formula & system & theory & remark & result \\
\hline
OH-terminated α-Al₂O₃(0001) with a bridging-OH coverage of 15.3 per nm² & reaction O-AlEt2* + H2O2 → O-AlEt(OEt)* + H2O (oxidant's insertion; following O-H* + AlEt3 → O-AlEt2* + C2H6; the grafted Al is bonded to one O and one OH of the surface), cell cross-section 1.37 nm² parallel to the surface & r2SCAN+rVV10 & - & lower bound on the imaginary frequency of the transition state 278 cm-1 \\
α-cristobalite SiO₂(101) with 4.9 single Si-OH groups per nm² & reaction O-Mn(iPr-amd)* + HCOOH → O-Mn(O2CH)* + HiPr-amd (co-reactant's ligand exchange; following O-H* + Mn(iPr-amd)2 → O-Mn(iPr-amd)* + HiPr-amd; the grafted Mn is bonded to one O and one OH of the surface; iPr-amd = N,N'-diisopropylacetamidinato), cell cross-section 1.63 nm² parallel to the surface & RPBE//r2SCAN+rVV10 & r2SCAN+rVV10 missed its lab check on barriers; no saddle was found; the barrier from the intact adsorbed state is unknown & overall reaction barrier, maximum energy rise from any state to a subsequent state, including product desorption 0.31 eV \\
an α-In2Se3-type monolayer of In2S2Se (S-In-S-In-Se from the bottom) & the polar form is the one with its fourfold metal below, in a form with sixfold metals and the middle anion off-centre, on the polar form's lattice & DFT (LDA) & not checked against measurements & relative energy (polar phase set to zero) -8.84 meV per 5-atom cell \\
one Rh atom in Ru(0001) (substitutional site, top surface layer) & - & rev-vdW-DF2 & - & height h of Rh above the top atoms of the bare surface 0.05 angstrom; distance of Rh from the ideal lattice position 0.05 angstrom; distance from the rhodium atom to its nearest ruthenium neighbor 2.63 angstrom; partial charge on Rh from Bader analysis -0.24 e; largest atomic displacement in the host lattice 0.02 angstrom \\
CH₃CH(CH₃)CH₃* → CH₃CH(CH₂)CH₃* + H* step on a θ-CuAl₂(101) slab with mixed Al/Cu termination & - & harmonic transition-state theory on r2SCAN+rVV10//rev-vdW-DF2 & the same calculation in rev-vdW-DF2 missed its lab check on barriers & log10(kf/s⁻¹) at 200 °C -2.5; log10(kf/s⁻¹) at 300 °C 0.0; log10(kf/s⁻¹) at 400 °C 1.8; log10 of the reverse rate constant in s⁻¹ at 300 °C, per site at unit coverages -0.2; log10 of the reaction probability per incident gas molecule at 300 °C -12.3 \\
thermally driven ALD of Ir on Ir(100) with iridium 2,4-pentanedionate, Ir(C5H7O2)3, followed by Si₂H₆ & doses: 10 Pa for 2 s then 100 Pa for 10 s, with 5 s purges, acac: acetylacetonate & a mean-field microkinetic model on RPBE//rev-vdW-DF2 (worse than guessing on published processes) & this model missed its lab check; the model has no sink for the precursor's carbon, so any that stays limits growth; saturation is unsure, as dense layers rebuild the surface; no growth of Ir, with solid Ir3Si4 favoured; that may be false, as this functional puts deposition too far uphill & net Ir atom uptake per ALD cycle at 100 °C 0.00 atoms/nm²; net Ir atom uptake per ALD cycle at 200 °C 0.00 atoms/nm²; net Ir atom uptake per ALD cycle at 300 °C 0.00 atoms/nm²; net Ir atom uptake per ALD cycle at 400 °C 0.00 atoms/nm² \\
otherwise H-covered Ge(001)-2×1 & reaction CH3* + H* → CH4(g) (recombinative desorption) at facing atoms of two dimer rows (Ge-CH3 and Ge-H), 2.56 nm² cell & transition-state theory on rev-vdW-DF2//r2SCAN+rVV10 & r2SCAN+rVV10 missed its lab check on barriers & decadic logarithm of the kinetic constant for passing over the barrier, k in s⁻¹, at 300 °C -3.8; decadic logarithm of the kinetic constant for passing over the barrier, k in s⁻¹, at 400 °C -1.3; decadic logarithm of the kinetic constant for passing over the barrier, k in s⁻¹, at 500 °C 0.6 \\
the gas-phase ligand exchange BH(CH3)2 + SiH4 → BH2CH3 + SiH3CH3 & - & ωB97M-V//ωB97X-D3(BJ) & not checked against measurements & molar reaction enthalpy ΔrH at T = 298 K 14.8 kJ mol⁻¹; ΔG of reaction at 100 °C and 1 bar 11.2 kJ mol⁻¹; ΔG of reaction at 200 °C and 1 bar 9.9 kJ mol⁻¹; ΔG of reaction at 300 °C and 1 bar 8.5 kJ mol⁻¹; ΔG of reaction at 400 °C and 1 bar 7.0 kJ mol⁻¹ \\
SiO2 on the polar faces of 4H-SiC & O atom (bonded to 2 Si at 1.62 to 1.65 Å with an angle of 122°; 2.3 Å from the defect's centre; 3.0 Å into the amorphous SiO2 from the interface at the Si face (0001) of 4H-SiC) at a Si dangling bond (backed by three O) with added Cl (charge 0; 5.0 Å into the amorphous SiO2 from the interface at the Si face (0001) of 4H-SiC) in a stack & r2SCAN ΔSCF on HSE06 geometries & atoms' shifts narrowly missed their lab check; one small model of the interface & O 1s BE shift (reference: mean peak position inside the amorphous SiO₂, defect absent) 0.03 eV \\
clean monoclinic HfO₂(-111) slab & B atom (bonded to 3 F, and to O of the surface) of intact adsorbed BF3, adsorbed at an areal density of 0.76/nm² & PBEsol ΔSCF on r2SCAN+rVV10 geometries & not checked against measurements & ΔBE(B 1s) vs. gas-phase BF₃ (reference B bonded to 3 F) -3.59 eV \\
trigonal NbLiO₃ & Ir_{Nb} & DD-RSH-CAM & spin-orbit coupling matters here, and is left out; less sure for a partly filled d or f shell; a charge may not be stable & (3+/2+) level relative to the valence band maximum 1.69 eV; (3+/2+) level's depth below the conduction band minimum 4.50 eV; (2+/+) level relative to the valence band maximum 1.94 eV; (2+/+) level's depth below the conduction band minimum 4.26 eV; (+/0) level relative to the valence band maximum 2.81 eV; (+/0) level's depth below the conduction band minimum 3.38 eV \\
bare Mo(110) & one impact of a neutral 25 eV Xe atom, incident along the normal, on a line that passes 0.87 Å from Mo at the top and 0.84 Å from Mo 2.1 Å below the top, slab at 0 K & r2SCAN molecular dynamics & one trajectory, not a mean & final kinetic energy Ek of the atoms left behind after a 482 fs simulation 5.27 eV; end-of-run PE gain (after 482 fs) 5.55 eV; energy dissipated by the damping representing the surrounding solid by the end of the 482 fs run 12.28 eV \\
Sb atom inserted into amorphous Ni₅₀Ta₅₀ & optimized from starting points in the largest free-volume pockets, avg. over sites & RPBE on r2SCAN geometries & not checked against measurements; a learned potential made the glass & solution energy relative to bulk Sb 0.69 eV \\
dimerized Si(100) (2×1) with a monolayer of F, one on each dimer atom & C atom (in C9H17HfN2; bonded to H, 2 C and Hf; one of 5 alike) of reacted HfCp(NMe2)3 (split into C9H17FHfN2 (with F from the slab, with no bond to the surface) and C2H6N (on Si)), adsorbed at an areal density of 0.85/nm² & PBEsol ΔSCF on r2SCAN+rVV10 geometries & not checked against measurements; other products may be lower & BE(C 1s) − BE(C 1s of C bonded to H, 2 C and Hf in gaseous HfCp(NMe2)3) 0.46 eV \\
intermediate formed when RhF₆ undergoes gas-phase ligand exchange with SiH₂I₂ to yield RhF₅I and SiH₂FI & multiplicity 4, sole reacting bonds old Rh-F and new Si-F & ωB97X-D3(BJ) & - & r(Si–F) for the bond made in the reaction 1.66 angstrom; Mayer bond order for the silicon–fluorine bond established in the course of the reaction 0.83 \\
dissociation of adsorbed CH₃CH₂I into adsorbed C₂H₅ and I on CO-precovered Rh(111) (9.9 CO per nm²) & 1.01 nm² of surface per periodic cell & optB88-vdW//rev-vdW-DF2 & not checked against measurements & surface reaction energy ΔE, each adsorbate in its own cell -0.10 eV \\